DFT-PBEsol gives In2AlGa3P6 in No. 1 (remark: without LO-TO splitting) a maximum zone-center phonon frequency (no LO-TO splitting) of 432 cm⁻¹. Stillinger-Weber (force field) gives Cd5HgTe6 in No. 156 (remark: without LO-TO splitting) a maximum zone-center phonon frequency (no LO-TO splitting) of 203 cm⁻¹. DFT-r2SCAN predicts that MgCd4O5 in No. 82 (-1.5% [001] uniaxial strain) (remark: without LO-TO splitting) has a maximum zone-center phonon frequency (no LO-TO splitting) of 517 cm⁻¹. PET-OMAD-S (machine-learned potential) predicts that TiZrSnC in No. 187 (remark: without LO-TO splitting) has a maximum zone-center phonon frequency (no LO-TO splitting) of 592 cm⁻¹.